{"formula": "triclinic C12H10Cl2ZnN2O4", "sg": "P-1", "xc": "r²SCAN+D3(BJ)", "remark": "doubtful", "directional harmonic mean hole mass ⟨1/mh*⟩⁻¹ [mₑ]": 1.518}
{"formula": "orthorhombic BeCu2GeS4", "sg": "Aem2", "xc": "PBEsol", "remark": "doubtful", "directional harmonic mean hole mass ⟨1/mh*⟩⁻¹ [mₑ]": 0.879}